Calculated properties

* InBi, (100) film, about 12 Å thick, with P for the outermost Bi: DFT-PBE mean nearest-neighbour (NN) spacing 2.844 Å, vertical distance between the top and bottom atoms 9.369 Å, substituent–host nearest-neighbor distance in the film 2.638 Å